Relaxed structures from a DFT study of these cases:
- an O vacancy with 2 N in place of 2 O beside it near the interface of monoclinic HfO2(001) on amorphous SiO2
- an O vacancy near the interface of monoclinic HfO2(001) on amorphous SiO2

They can include metastable forms and reference structures, such as a clean host or a free molecule. Learned potentials proposed many of the starting structures, and made any amorphous part.

A periodic cell (Hf50N2O175Si39, charge +3, net moment 1 μB), relaxed in r2SCAN:
266
Lattice="11.4649 0 0 0.1224 11.5557 0 0 0 26.6217" pbc="T T T"
O 0.548 4.087 0.029
O 10.512 1.836 0.054
O 2.922 8.65 0.087
O 7.947 8.856 0.125
O 3.502 11.336 0.124
O 5.992 4.158 0.164
O 1.234 6.735 0.218
O 2.783 2.282 0.509
O 0.605 9.299 0.475
O 7.433 0.291 0.613
O 9.633 5.258 0.578
Hf 5.682 11.361 0.678
O 5.562 6.813 0.801
Hf 3.596 6.771 0.901
Hf 10.012 9.007 0.948
Hf 0.763 2.238 1.199
Hf 7.717 4.536 1.169
Hf 9.134 0.79 1.351
Hf 4.577 3.155 1.449
Hf 2.403 10.086 1.548
Hf 0.145 5.59 1.569
O 8.26 2.747 1.712
O 3.547 4.904 1.749
Hf 6.851 7.975 1.674
O 1.195 0.318 1.772
O 5.823 9.688 1.85
O 10.64 7.36 2.004
O 5.418 1.437 2.372
O 10.11 10.695 2.382
O 0.899 3.766 2.532
O 7.775 6.129 2.458
O 3.289 8.328 2.563
O 10.784 1.751 2.703
O 6.244 4.042 2.735
O 8.606 8.658 2.72
O 3.845 10.938 2.8
O 1.63 6.268 2.862
O 3.484 2.837 3.244
O 8.131 0.589 3.252
O 10.35 5.131 3.25
O 1.227 9.727 3.25
O 5.908 7.578 3.492
Hf 0.194 -0.001 3.63
Hf 7.105 2.303 3.64
Hf 2.576 4.635 3.717
Hf 9.504 6.966 3.708
Hf 4.824 9.327 3.747
Hf 3.952 1.024 4.042
Hf 10.836 3.353 4.129
Hf 1.76 7.938 4.121
Hf 8.654 10.318 4.067
Hf 6.304 5.678 4.152
O 1.918 0.751 4.432
O 6.64 10.047 4.429
O 8.82 3.059 4.458
O 4.304 5.394 4.465
O 11.224 7.561 4.58
O 5.854 1.315 5.028
O 10.53 10.551 5.033
O 1.283 3.633 5.098
O 8.204 5.926 5.107
O 3.642 8.239 5.169
O 11.124 1.466 5.313
O 6.561 3.774 5.344
O 2.053 6.075 5.425
O 8.939 8.388 5.377
O 4.362 10.714 5.359
O 3.576 2.042 5.908
O 1.355 9.006 5.913
O 8.265 11.297 5.916
O 10.473 4.37 5.96
O 5.947 6.58 6.05
Hf 1.568 1.738 6.271
Hf 8.454 4.058 6.311
Hf 10.839 8.633 6.333
Hf 6.274 10.957 6.281
Hf 3.924 6.357 6.363
Hf 9.885 0.423 6.689
Hf 5.303 2.73 6.702
Hf 3.097 9.65 6.748
Hf 0.743 5.075 6.765
Hf 7.694 7.345 6.769
O 8.936 2.231 7.108
O 4.341 4.513 7.129
O 6.698 9.121 7.095
O 2.179 11.471 7.109
O 11.309 6.876 7.246
O 10.873 10.29 7.644
O 6.188 1.037 7.662
O 1.625 3.371 7.702
O 8.565 5.654 7.757
O 3.997 7.951 7.788
O 0.083 1.296 7.91
O 4.769 10.51 7.948
O 6.988 3.627 7.963
O 2.436 5.934 8.038
O 9.335 8.203 8.051
O 8.823 0.092 8.543
O 1.974 9.274 8.514
O 4.234 2.387 8.574
O 11.137 4.738 8.618
O 6.659 7.038 8.691
Hf 7.871 1.874 8.879
Hf 3.314 4.212 8.93
Hf 5.671 8.805 8.932
Hf 1.056 11.095 8.86
Hf 10.216 6.533 9.066
Hf 4.691 0.548 9.297
Hf 0.079 2.905 9.308
Hf 7.105 5.198 9.399
Hf 2.489 7.538 9.43
Hf 9.368 9.838 9.361
O 7.379 9.569 9.727
O 2.69 0.095 9.841
O 9.591 2.474 9.834
O 5.087 4.898 9.814
O 0.536 7.108 9.953
O 11.252 10.107 10.21
O 6.558 0.82 10.26
O 1.989 3.131 10.27
O 8.962 5.367 10.37
O 4.402 7.744 10.448
O 0.392 1.016 10.459
O 7.29 3.289 10.522
O 5.102 10.176 10.533
O 2.821 5.563 10.618
O 9.677 7.924 10.779
O 4.282 1.505 11.138
O 11.243 3.835 11.247
O 2.141 8.928 11.15
O 8.994 10.862 11.22
Hf 2.263 1.419 11.355
O 6.723 6.093 11.514
Hf 9.192 3.657 11.568
Hf 4.737 5.839 11.611
Hf 7.027 10.456 11.601
Hf 0.121 8.21 11.732
Hf 6.132 2.174 11.817
Hf 10.798 11.522 11.816
Hf 3.888 9.261 11.92
Hf 1.502 4.629 12.029
O 5.028 3.858 12.447
Hf 8.376 7.051 12.408
O 7.35 8.74 12.392
O 1.532 6.866 12.571
O 11.311 9.874 12.742
O 9.707 1.568 12.818
O 2.529 2.944 12.806
O 7.202 0.626 12.88
N 1.093 0.556 12.985
O 7.675 3.008 13.008
O 4.088 7.58 13.015
O 5.171 10.658 12.995
O 9.334 4.985 13.062
O 10.503 7.103 13.186
O 3.293 5.292 13.271
Si 8.295 1.635 13.639
O 4.787 1.697 13.615
Si 3.968 3.214 13.55
O 0.446 4.815 13.648
Si 2.763 6.788 13.627
Si 10.553 5.61 13.966
N 1.955 9.785 14.08
Si 4.981 0.154 14.248
O 8.119 6.965 14.373
Si 0.97 11.241 14.449
O 10.873 11.03 14.919
O 3.846 3.548 15.078
O 2.386 7.274 15.114
O 3.842 11.231 15.081
O 6.142 0.214 15.343
O 8.227 1.618 15.251
Si 1.761 8.732 15.49
O 9.053 9.152 15.477
O 10.379 5.388 15.552
O 1.461 0.328 15.823
Si 8.292 7.728 15.781
O 0.182 8.682 15.791
Si 10.45 9.805 15.927
Si 6.898 1.362 16.208
O 6.012 2.724 16.332
O 6.834 7.944 16.403
Si 2.913 11.135 16.394
Si 4.632 3.58 16.488
O 2.58 9.549 16.632
O 4.842 5.147 16.78
O 9.116 6.99 16.987
Si 10.296 5.89 17.101
O 10.38 10.341 17.426
O 3.592 2.942 17.525
O 0.239 6.572 17.526
O 4.627 7.701 17.625
O 3.428 0.296 17.662
O 7.193 0.793 17.678
Si 6.114 8.352 17.78
Si 4.273 6.143 17.937
O 6.274 9.948 17.868
O 2.694 5.973 18.129
O 10.031 4.753 18.258
Si 3.122 1.707 18.436
O 1.546 1.752 18.728
Si 7.053 11.094 18.707
Si 1.269 6.369 18.761
Si 10.131 10.591 19.003
O 6.712 7.743 19.171
O 5.073 5.683 19.261
O 8.524 10.668 19.256
O 10.782 0.388 19.408
O 1.397 7.73 19.603
O 4.041 1.758 19.74
Si 10.749 4.412 19.715
O 0.703 5.193 19.712
Si 0.405 1.489 19.857
O 10.799 9.381 19.853
O 6.027 11.417 19.909
O 11.029 2.853 19.992
Si 6.222 6.484 20.062
O 7.48 5.539 20.365
O 1.852 10.14 20.444
Si 0.768 8.924 20.465
Si 4.868 0.789 20.728
O 9.868 4.897 20.99
O 1.197 1.008 21.213
O 5.529 6.873 21.489
O 5.856 1.706 21.604
Si 8.392 5.036 21.598
Si 2.22 11.245 21.584
O 3.828 11.546 21.568
O 5.255 4.228 21.942
O 0.562 8.488 22.022
O 7.787 3.606 22.135
Si 6.279 3.043 22.37
Si 5.049 5.729 22.525
O 8.334 6.146 22.811
O 3.542 5.88 23.032
O 1.733 10.607 23.025
Si 0.775 9.318 23.39
O 6.094 2.609 23.938
O 5.966 5.812 23.868
O 10.812 9.774 23.991
Si 7.367 6.552 24.055
O 10.159 0.683 24.299
O 1.627 4.906 24.338
O 7.125 8.122 24.311
O 11.37 2.952 24.373
Si 3.18 5.257 24.483
O 8.298 10.392 24.488
O 3.641 1.387 24.644
O 1.378 8.374 24.571
O 3.989 3.892 24.837
O 10.582 5.397 24.765
Si 9.828 10.754 24.783
Si 4.813 2.526 24.883
Si 0.321 4.367 25.038
Si 11.139 1.589 25.158
Si 7.292 9.404 25.288
O 8.049 5.959 25.442
O 1.159 1.018 25.656
O 3.522 6.257 25.664
O 5.956 10.193 25.712
Si 9.632 6.156 25.809
Si 2.776 1.068 25.972
O 10.11 7.659 26.022
Si 1.427 8.209 26.166
O 5.286 2.01 26.395
O 9.967 10.777 26.417

A periodic cell (Hf50N2O175Si39), relaxed in r2SCAN:
266
Lattice="11.4649 0 0 0.1224 11.5557 0 0 0 26.6217" pbc="T T T"
O 0.521 4.097 0.042
O 10.472 1.852 0.094
O 2.854 8.658 0.08
O 7.915 8.865 0.129
O 3.429 11.334 0.096
O 1.143 6.749 0.195
O 6.102 4.184 0.305
O 2.752 2.307 0.507
O 9.629 5.301 0.548
O 0.562 9.323 0.495
O 7.426 0.269 0.618
Hf 5.653 11.419 0.689
O 5.427 7.035 0.752
Hf 3.517 6.795 0.945
Hf 9.971 9.032 0.978
Hf 0.754 2.247 1.215
Hf 7.718 4.507 1.235
Hf 9.095 0.807 1.397
Hf 4.687 3.204 1.393
Hf 2.374 10.107 1.547
Hf 0.105 5.599 1.581
Hf 6.79 8.005 1.686
O 1.163 0.328 1.776
O 8.268 2.701 1.8
O 3.573 4.912 1.754
O 5.821 9.747 1.899
O 10.601 7.371 2.008
O 5.436 1.454 2.371
O 10.093 10.704 2.392
O 0.876 3.784 2.537
O 7.712 6.176 2.461
O 3.252 8.365 2.561
O 10.778 1.759 2.728
O 8.581 8.678 2.736
O 6.258 4.031 2.824
O 1.641 6.286 2.823
O 3.814 10.97 2.8
O 3.499 2.855 3.236
O 10.3 5.132 3.239
O 8.104 0.568 3.286
O 1.198 9.74 3.258
O 5.847 7.584 3.499
Hf 0.167 0.009 3.646
Hf 7.093 2.298 3.691
Hf 2.579 4.628 3.698
Hf 9.457 6.978 3.72
Hf 4.794 9.354 3.76
Hf 3.934 1.059 4.042
Hf 10.816 3.361 4.146
Hf 1.728 7.947 4.127
Hf 8.618 10.311 4.1
Hf 6.28 5.693 4.177
O 1.897 0.771 4.424
O 8.809 3.052 4.494
O 4.282 5.394 4.479
O 6.61 10.023 4.474
O 11.187 7.565 4.575
O 5.822 1.313 5.048
O 10.498 10.556 5.04
O 1.266 3.638 5.094
O 8.176 5.929 5.117
O 3.599 8.246 5.157
O 11.099 1.467 5.317
O 6.545 3.768 5.391
O 2.02 6.082 5.411
O 8.907 8.389 5.395
O 4.337 10.718 5.383
O 3.55 2.044 5.917
O 1.317 9.004 5.914
O 8.228 11.288 5.939
O 10.453 4.377 5.962
O 5.914 6.585 6.067
Hf 1.542 1.735 6.279
Hf 8.428 4.051 6.34
Hf 6.239 10.932 6.331
Hf 3.885 6.351 6.377
Hf 10.804 8.631 6.354
Hf 9.854 0.417 6.701
Hf 5.275 2.715 6.737
Hf 0.726 5.074 6.776
Hf 7.648 7.358 6.815
Hf 3.059 9.649 6.759
O 8.898 2.22 7.116
O 4.312 4.5 7.135
O 6.66 9.12 7.146
O 2.139 11.472 7.099
O 11.279 6.873 7.242
O 10.84 10.29 7.639
O 6.155 1.018 7.682
O 1.603 3.358 7.702
O 3.95 7.961 7.75
O 8.533 5.645 7.769
O 0.047 1.298 7.894
O 6.964 3.612 7.984
O 2.411 5.92 8.027
O 4.724 10.487 8.004
O 9.306 8.2 8.071
O 8.778 0.074 8.54
O 1.938 9.282 8.513
O 4.212 2.364 8.614
O 11.106 4.727 8.604
O 6.641 7.031 8.706
Hf 7.833 1.854 8.899
Hf 3.283 4.197 8.95
Hf 1.013 11.105 8.871
Hf 5.574 8.777 9.033
Hf 10.19 6.522 9.078
Hf 0.063 2.893 9.314
Hf 4.636 0.506 9.366
Hf 7.085 5.188 9.414
Hf 2.466 7.546 9.442
Hf 9.306 9.846 9.415
O 2.639 0.107 9.824
O 9.561 2.486 9.807
O 5.076 4.855 9.803
O 7.303 9.534 9.785
O 0.502 7.061 9.943
O 11.22 10.11 10.196
O 6.524 0.793 10.277
O 1.95 3.151 10.278
O 4.383 7.565 10.286
O 0.331 1.033 10.431
O 8.944 5.341 10.384
O 7.27 3.263 10.529
O 2.78 5.538 10.606
O 4.98 10.119 10.683
O 9.642 7.871 10.779
O 2.085 8.853 11.138
O 4.253 1.425 11.221
O 11.22 3.848 11.245
O 8.939 10.876 11.204
Hf 2.196 1.386 11.396
Hf 4.71 5.911 11.529
O 6.716 6.112 11.504
Hf 9.178 3.622 11.561
Hf 0.097 8.141 11.75
Hf 6.954 10.412 11.654
Hf 6.112 2.148 11.826
Hf 10.826 11.448 11.864
Hf 1.498 4.598 12.024
Hf 3.487 9.549 12.339
O 5.048 3.854 12.39
Hf 8.38 7.03 12.419
O 7.423 8.739 12.473
O 1.501 6.788 12.604
O 10.991 9.703 12.691
N 1.217 0.337 12.811
O 9.717 1.563 12.785
O 2.563 2.966 12.816
O 7.213 0.608 12.896
O 7.661 2.986 13.007
O 3.996 7.712 12.951
O 9.319 4.901 13.1
O 5.174 10.695 13.133
O 3.378 5.339 13.224
O 10.489 7.002 13.196
Si 4.01 3.26 13.521
Si 8.32 1.626 13.617
Si 2.773 6.795 13.607
O 4.855 1.75 13.682
O 0.451 4.721 13.675
Si 10.557 5.518 13.967
N 2.143 9.655 14.023
Si 5.077 0.225 14.34
Si 1.167 11.105 14.285
O 8.117 6.918 14.406
O 11.039 10.943 14.794
O 3.945 3.661 15.046
O 2.481 7.202 15.139
O 8.342 1.678 15.244
O 6.337 0.227 15.332
Si 1.921 8.717 15.436
O 4.057 11.409 15.355
O 9.192 9.08 15.457
O 10.386 5.325 15.57
O 1.539 0.23 15.717
Si 8.354 7.711 15.778
O 0.34 8.668 15.81
Si 10.599 9.771 15.841
Si 7.022 1.4 16.198
O 6.095 2.737 16.325
O 6.915 8.001 16.433
Si 2.934 11.101 16.442
Si 4.697 3.564 16.459
O 2.695 9.501 16.649
O 4.908 5.106 16.87
O 9.124 6.941 17.009
Si 10.302 5.843 17.101
O 10.446 10.377 17.33
O 3.641 2.835 17.422
O 0.234 6.531 17.546
O 4.679 7.681 17.61
O 7.28 0.829 17.681
O 3.223 0.219 17.837
Si 6.151 8.366 17.79
O 6.294 9.968 17.894
Si 4.286 6.14 17.952
O 2.703 5.963 18.122
O 10.035 4.709 18.272
Si 3.105 1.72 18.44
Si 7.114 11.12 18.685
O 1.549 1.962 18.77
Si 1.275 6.34 18.763
Si 10.2 10.607 18.902
O 6.702 7.759 19.208
O 8.593 10.672 19.202
O 10.85 0.407 19.325
O 5.02 5.723 19.328
O 1.411 7.689 19.626
O 4.068 1.803 19.72
Si 10.739 4.402 19.737
O 0.709 5.161 19.722
O 10.86 9.401 19.769
Si 0.418 1.528 19.85
O 6.093 11.472 19.89
O 10.978 2.843 20.071
Si 6.197 6.504 20.099
O 7.442 5.527 20.364
Si 0.793 8.923 20.441
O 1.902 10.115 20.429
Si 4.901 0.824 20.695
O 9.847 4.929 20.988
O 1.221 0.99 21.177
O 3.739 0.002 21.52
O 5.521 6.883 21.537
O 5.881 1.739 21.579
Si 8.37 5.064 21.604
Si 2.254 11.237 21.558
O 5.25 4.233 21.98
O 0.538 8.522 22
O 7.78 3.64 22.182
Si 6.276 3.049 22.408
Si 5.045 5.73 22.576
O 8.31 6.219 22.764
O 1.755 10.609 22.995
O 3.542 5.851 23.091
Si 0.753 9.352 23.375
O 6.066 2.546 23.945
O 5.987 5.824 23.89
O 10.787 9.844 23.93
Si 7.369 6.61 24.043
O 10.1 0.716 24.323
O 1.667 4.741 24.335
O 7.079 8.171 24.291
O 11.239 2.991 24.404
Si 3.188 5.202 24.545
O 8.272 10.403 24.492
O 3.528 1.436 24.587
O 1.318 8.411 24.569
O 10.655 5.494 24.761
Si 9.8 10.772 24.792
Si 4.79 2.458 24.911
O 4.083 3.9 24.929
Si 0.308 4.375 25.056
Si 11.075 1.62 25.195
Si 7.255 9.431 25.309
O 8.097 6.027 25.378
O 1.108 1.065 25.657
O 3.426 6.243 25.7
O 5.922 10.222 25.719
Si 9.655 6.217 25.799
Si 2.741 1.1 25.971
O 10.106 7.731 26.004
Si 1.356 8.229 26.173
O 5.19 1.849 26.383
O 9.958 10.775 26.412

A periodic cell (Hf50N2O175Si39, charge +3, net moment 1 μB), relaxed in r2SCAN:
266
Lattice="11.4649 0 0 0.1224 11.5557 0 0 0 26.6217" pbc="T T T"
O 0.556 4.061 0.045
O 10.501 1.821 0.109
O 2.901 8.617 0.081
O 7.959 8.825 0.121
O 3.453 11.295 0.095
O 1.189 6.72 0.188
O 6.154 4.13 0.3
O 2.802 2.269 0.515
O 9.674 5.277 0.544
O 0.612 9.296 0.492
O 7.467 0.226 0.652
Hf 5.694 11.375 0.661
O 5.485 6.982 0.768
Hf 3.57 6.757 0.918
Hf 10.021 9 0.96
Hf 0.8 2.216 1.205
Hf 7.771 4.475 1.218
Hf 9.146 0.766 1.398
Hf 4.73 3.163 1.364
Hf 2.419 10.074 1.533
Hf 0.157 5.568 1.558
Hf 6.849 7.975 1.668
O 1.21 0.295 1.798
O 8.316 2.669 1.816
O 3.623 4.878 1.759
O 5.863 9.704 1.898
O 10.663 7.344 2.014
O 5.493 1.441 2.385
O 10.154 10.675 2.428
O 0.931 3.759 2.537
O 7.776 6.147 2.462
O 3.308 8.342 2.576
O 10.837 1.731 2.748
O 8.636 8.658 2.738
O 6.315 4.016 2.821
O 1.691 6.263 2.824
O 3.867 10.95 2.788
O 3.538 2.819 3.233
O 10.355 5.099 3.24
O 8.171 0.541 3.315
O 1.253 9.707 3.273
O 5.917 7.562 3.512
Hf 0.35 11.529 3.646
Hf 7.151 2.271 3.659
Hf 2.64 4.597 3.665
Hf 9.525 6.948 3.689
Hf 4.856 9.327 3.731
Hf 3.99 1.03 4.017
Hf 10.877 3.332 4.127
Hf 6.345 5.668 4.144
Hf 1.794 7.917 4.112
Hf 8.694 10.283 4.1
O 1.956 0.73 4.458
O 8.87 3.022 4.508
O 4.345 5.366 4.486
O 6.68 10.026 4.465
O 11.253 7.541 4.589
O 5.883 1.276 5.059
O 1.323 3.601 5.101
O 8.237 5.896 5.118
O 10.574 10.515 5.103
O 3.67 8.209 5.181
O 11.156 1.435 5.356
O 6.603 3.739 5.388
O 2.081 6.052 5.415
O 8.972 8.358 5.387
O 4.381 10.686 5.361
O 3.614 2.028 5.92
O 1.392 8.988 5.937
O 10.514 4.357 5.966
O 8.311 11.26 5.991
O 5.986 6.559 6.072
Hf 1.611 1.717 6.269
Hf 8.496 4.021 6.31
Hf 3.963 6.329 6.339
Hf 10.879 8.617 6.328
Hf 6.301 10.957 6.273
Hf 9.935 0.394 6.735
Hf 5.34 2.706 6.705
Hf 0.788 5.048 6.734
Hf 3.144 9.624 6.739
Hf 7.735 7.318 6.751
O 8.983 2.198 7.148
O 6.738 9.097 7.091
O 4.379 4.49 7.153
O 11.336 6.845 7.239
O 2.224 11.446 7.162
O 6.23 1.026 7.697
O 1.661 3.363 7.712
O 8.612 5.64 7.764
O 4.053 7.932 7.802
O 10.934 10.246 7.755
O 0.141 1.27 7.942
O 4.806 10.504 7.94
O 7.036 3.611 7.988
O 2.477 5.918 8.03
O 9.376 8.2 8.058
O 2.021 9.236 8.545
O 4.252 2.359 8.59
O 11.16 4.712 8.608
O 8.925 0.086 8.655
O 6.722 7.021 8.711
Hf 7.905 1.849 8.896
Hf 3.332 4.169 8.921
Hf 5.765 8.799 8.887
Hf 1.122 11.059 8.88
Hf 10.219 6.486 9.005
Hf 4.71 0.529 9.31
Hf 0.094 2.893 9.303
Hf 7.128 5.168 9.397
Hf 2.58 7.491 9.391
Hf 9.459 9.799 9.419
O 7.478 9.594 9.71
O 5.118 4.857 9.836
O 2.709 0.061 9.909
O 9.609 2.483 9.866
O 0.587 7.065 9.918
O 6.589 0.797 10.287
O 1.981 3.09 10.286
O 8.973 5.363 10.384
O 4.494 7.689 10.434
O 11.365 10.03 10.441
O 0.363 0.995 10.461
O 7.309 3.268 10.545
O 5.201 10.165 10.468
O 2.857 5.524 10.609
O 9.705 7.902 10.744
O 4.291 1.494 11.16
O 2.248 8.889 11.181
O 11.243 3.839 11.255
Hf 2.244 1.394 11.427
O 9.11 10.729 11.39
O 6.743 6.045 11.545
Hf 9.193 3.654 11.587
Hf 4.763 5.791 11.617
Hf 0.169 8.119 11.587
Hf 7.101 10.455 11.587
Hf 6.13 2.162 11.819
Hf 4.041 9.193 11.811
Hf 10.777 0.065 11.877
Hf 1.512 4.598 12.012
O 7.26 8.68 12.317
Hf 8.379 7.039 12.37
O 5.053 3.86 12.483
O 1.54 6.813 12.467
O 9.664 1.588 12.809
O 2.564 2.965 12.8
O 7.186 0.609 12.888
N 0.984 0.675 12.986
O 7.654 3.011 13.047
O 5.169 10.633 12.963
O 9.326 5.017 13.075
O 10.538 7.127 13.118
O 4.062 7.611 13.065
O 0.402 9.633 13.056
O 3.294 5.308 13.292
O 4.781 1.689 13.618
Si 3.981 3.211 13.562
O 0.452 4.828 13.639
Si 2.725 6.796 13.576
Si 8.256 1.626 13.653
Si 10.571 5.646 13.939
N 1.245 9.876 14.054
Si 4.9 0.129 14.205
O 8.18 7.076 14.344
Si 0.654 0.05 14.485
O 10.671 11.192 14.832
O 3.637 11.233 14.882
O 2.152 7.357 14.986
O 3.822 3.529 15.088
O 8.138 1.534 15.26
O 5.98 0.164 15.384
O 10.409 5.497 15.534
Si 1.472 8.736 15.46
O 8.854 9.335 15.535
Si 8.251 7.808 15.771
O 11.386 8.797 15.84
O 1.347 0.444 15.88
Si 10.255 10.003 15.937
Si 6.806 1.296 16.222
Si 2.823 11.171 16.28
O 5.959 2.679 16.362
O 6.777 7.853 16.39
O 2.405 9.598 16.443
Si 4.59 3.552 16.506
O 4.813 5.118 16.792
O 9.146 7.122 16.955
Si 10.312 6.005 17.078
O 10.305 10.616 17.401
O 3.444 0.268 17.518
O 3.524 2.918 17.521
O 0.251 6.701 17.507
O 4.583 7.677 17.628
O 7.13 0.728 17.685
Si 6.089 8.284 17.783
Si 4.233 6.116 17.942
O 6.295 9.872 17.862
O 2.649 5.965 18.09
O 10.05 4.854 18.216
Si 3.113 1.631 18.39
O 1.543 1.597 18.705
Si 7.024 11.03 18.726
Si 1.27 6.458 18.753
Si 10.105 10.668 19.02
O 6.68 7.657 19.164
O 4.999 5.642 19.275
O 8.502 10.649 19.288
O 10.713 0.448 19.533
O 1.479 7.825 19.568
O 4.06 1.659 19.665
Si 10.751 4.479 19.678
O 0.66 5.332 19.726
O 10.844 9.411 19.728
Si 0.412 1.515 19.877
O 11.122 2.93 19.885
O 5.984 11.304 19.924
Si 6.178 6.41 20.07
O 7.423 5.438 20.335
Si 0.793 8.997 20.431
O 1.841 10.241 20.436
Si 4.874 0.75 20.721
O 9.834 4.87 20.947
O 1.205 1.089 21.247
O 5.907 1.696 21.502
O 5.506 6.809 21.498
O 3.701 0.032 21.609
Si 8.365 5 21.577
Si 2.211 11.309 21.617
O 5.267 4.171 21.977
O 0.553 8.55 21.977
O 7.798 3.575 22.166
Si 6.296 2.982 22.376
Si 5.063 5.672 22.566
O 8.322 6.164 22.728
O 1.71 10.64 23.03
O 3.564 5.788 23.093
Si 0.755 9.341 23.38
O 6.084 2.448 23.903
O 6.012 5.79 23.875
Si 7.402 6.563 24.017
O 10.783 9.78 23.959
O 10.137 0.675 24.332
O 1.72 4.657 24.35
O 7.128 8.128 24.276
O 11.243 2.962 24.411
Si 3.235 5.135 24.543
O 8.287 10.391 24.509
O 3.548 1.39 24.584
O 1.356 8.394 24.557
O 10.717 5.479 24.759
Si 9.818 10.741 24.802
Si 4.827 2.394 24.89
O 4.146 3.848 24.946
Si 0.344 4.335 25.051
Si 11.097 1.592 25.202
Si 7.289 9.382 25.294
O 8.143 5.988 25.355
O 1.134 1.058 25.69
O 3.473 6.184 25.699
O 5.953 10.163 25.726
Si 9.697 6.185 25.783
Si 2.773 1.065 25.969
O 10.15 7.697 26.016
Si 1.401 8.2 26.157
O 5.233 1.79 26.37
O 9.985 10.751 26.432
